[r2SCAN+D3(BJ)] As4Ca5P4 (C2/m, no. 12): heat of formation = -1.08 eV per atom